First-principles data

moganite (SiO2) (C2/c), (001)-oriented surface, d_slab = 13.7 Å; PBEsol; surface energy per unit area 2.2 J m⁻² [observed: SiO2 (phase not stated): mean surface energy = 0.287 J/m²]
rutile VO2, (001)-oriented surface, d_slab = 7.0 Å; LDA (remark: doubtful: it includes the strain energy of another functional's geometry); surface energy per unit area 1.8 J m⁻²
Sc2SeTe2 (R-3m), nanosheet, 1 ML; PBE+D3(BJ); avg. NN distance rNN 2.820 Å; thickness excluding van der Waals radii 6.675 Å; unit-cell edge length a 3.949 Å
BiScSb2Te6 (Pm), nanosheet, 2L; PBE+D3(BJ); electron band mass 0.27 m_0